Crystal, Symmetry, Case, Method, Remark, Result, experiment
rutile niobium dioxide, -, -, DFT-r2SCAN, -, transparency bandwidth above the lowest plasmon energy 0.73 eV; hyperbolic bandwidth 1.32 eV; CIELAB chroma 3; lightness in CIE L*a*b* colour space 64; colour coordinate a* 0.00; b* value 3, -
delafossite cuprous ferrite, R-3m, -, r2SCAN+U+rVV10, -, calculated density 5.54 g/cc; energy above the convex hull of competing phases 10 meV/atom, "density 5.52 g/cm³ (delafossite, synthetic)"
Rb2ThSe3, C2/m, -, r2SCAN+rVV10, -, G-modulus 17 GPa; Young's modulus E 44 GPa, -
SrPt3O4, Pm-3n, -, DFT-r2SCAN, -, bulk modulus K 199 GPa, -
ordered Hg0.5Cd0.5S, I-42d, "temperature: 300, grain: 50, mass of: Hg, mass: 112.4", "Boltzmann equation in PET-MAD, on a structure that the potential relaxed and DFT didn't, with Hg's mass set to 112.4", -, "coherence fraction κC/κL at 300 K (MLIP, BTE, one element's mass changed) 16.34 %; proportion of heat-carrying phonon scattering due to 4-phonon interactions at 300 K (Peierls-Boltzmann equation, machine-learning force field, one element assigned a different mass) 41.8 %; mean free path Λ50 at which the normalized cumulative κ_lat reaches 0.5 (BTE with an ML potential, one element's mass modified, T = 300 K) 6.7 nm; a-axis lattice thermal conductivity at 300 K (BTE, machine-learned potential, atomic mass of one element modified) 0.97 W/m-K; κL along b at 300 K (BTE, MLIP, one element's mass modified) 0.97 W/m-K; c-axis lattice thermal conductivity κl at T = 300 K from Boltzmann transport with a machine-learning force field (MLFF) and a modified mass for one atomic species 1.10 W/m-K", -
KCuMgSiS4, Pc, -, DFT-r2SCAN, -, electronic part of the relative permittivity (εel) 4.70; lowest optical phonon frequency ω_opt(Γ) 48 cm-1; maximum zone-center phonon frequency with LO-TO splitting 557 cm-1, -
La2GaGe2, C2/m, -, DFT-r2SCAN, -, lowest principal resistivity ρ_min at 300 K (phonon scattering only) 63.09 μΩ·cm, -
Pt6AsTe3, R3m, spin-orbit: if heavy, "Ziman's formula (on r2SCAN's electron-phonon coupling, with PBEsol's spin-orbit correction)", -, "relative increase in electron-phonon resistivity with temperature at 300 K in r²SCAN (spin-orbit correction included, if any) 0.347 % per K", -
Tl3In3Se2S4, C2/m, -, DFT-r2SCAN, -, mean atomic volume 25.2 Å^3/atom, -
Y2BiTe, P63/mmc, -, r2SCAN+rVV10, -, ΔHf -1.36 eV atom⁻¹, -
Y3AlPo6, Cmc2_1, "temperature: 900, bands: hse06, carriers: holes, doping: 19", phonons at Γ and the response to a field (r2SCAN), -, total (electronic + ionic) dielectric constant passed to AMSET 16.3; effective polar phonon frequency in energy units 19 meV, -
BaMgTe2O7, Ama2, -, r2SCAN+rVV10, -, bulk modulus K 89 GPa, -
Pd2Ga2Al, P-3m1, -, DFT-r2SCAN, -, computed energy band gap 0.00 eV, -
Cs6PdTa4Cl4F24, P-1, -, r2SCAN+rVV10, -, mean atomic volume 20.5 Å^3/atom, -
KNaRuOsO6, P63mc, -, r2SCAN+rVV10, -, magnetization M 0.00 μ_B/atom, -
Cu5Te4, P3m1, "wavelength: 633, thickness: 10", DFT-r2SCAN, -, b* value 5; CIELAB chroma 9; solar absorptance αs (flat surface) 57 %; visible light transmittance of a film 10 nm thick 60 %; hyperbolic bandwidth 0.00 eV; reflectance difference between polarizations at 633 nm 31 points, -
TlPbLaSi3O9, P-1, -, DFT-r2SCAN, -, magnetization M 0.00 μ_B/atom, -
Sr4IrIn, C2/c, -, DFT-r2SCAN, -, mean interband contribution to Im ε between 800 and 2500 nm 31.0; spectrally averaged (700–1350 nm) volume-normalised absorption of a small nanosphere in water 7.1 μm² per μm³; spectrally averaged (400–700 nm) volume-normalised absorption of a small nanosphere in water 31.7 μm² per μm³, -
(1 2 0)-oriented Tl2SrSb4Si4O20 surface, Pc, -, r2SCAN+rVV10, may be polar, γ_surf 1.32 J/m², -
(1 0 0)-oriented LaY3SnSb3 surface, Pm-3m, -, DFT-r2SCAN, -, γ_surf 0.60 J/m², -
Ca7(CN2)3F8, R-3m, -, r2SCANh, -, ΔHf -2.65 eV atom⁻¹, -
TiNb2, P-3m1, (21-30) surface, r2SCAN+rVV10, -, γ_surf 2.52 J/m², -
Cs4NiVO6, P-1, -, r2SCAN+U, -, mean atomic volume 24.1 Å^3/atom, -
YIn2, I4_1/amd, -, DFT-r2SCAN, -, magnetization M 0.00 μ_B/atom, -
YNbO4, P2/c, -, DFT-r2SCAN, -, static dielectric constant 16.6, -
CaSc4B4ON2, P-3m1, -, DFT-r2SCAN, -, calculated density 3.82 g/cc; energy above the convex hull of competing phases 102 meV/atom; cohesive energy 6.23 eV atom⁻¹; Fermi-level density of states 0.21 per eV per atom, -
AlWO4, C2/m, -, r2SCAN+U, -, "BTE-calculated LTC along the a axis at 300 K using r2SCAN+U 25.28 W/m-K; r2SCAN+U phonon thermal conductivity in the b direction at 300 K from the Boltzmann transport equation 44.26 W/m-K; c-axis lattice thermal conductivity at 300 K from the Boltzmann transport equation with r2SCAN+U 26.72 W/m-K; largest principal value of the r2SCAN+U BTE lattice thermal conductivity tensor at 300 K 44.26 W/m-K; phonon mean free path at 50% cumulative lattice thermal conductivity at 300 K (BTE, r2SCAN+U) 70.9 nm; average lattice thermal conductivity of the isotopically pure crystal at 300 K (BTE, r2SCAN+U) 32.60 W/m-K", -
ordered CuTe0.25S0.75, I-42m, -, r2SCAN+rVV10, -, mean atomic volume 18.6 Å^3/atom, -
Cs6Lu8O12(O2)3, P-1, -, r2SCAN0, -, mean atomic volume 18.2 Å^3/atom, -
Be2AlF7, C2, -, DD-RSH-CAM, -, "computed smallest vertical gap relative to the band gap Eg, both from DD-RSH-CAM 0.03 eV", -
WAlGe, C2/c, -, DFT-r2SCAN, -, G-modulus 98 GPa; Young's modulus E 250 GPa, -
ScCu2Si2, I4/mmm, -, DFT-r2SCAN, -, ΔHf -0.53 eV atom⁻¹, -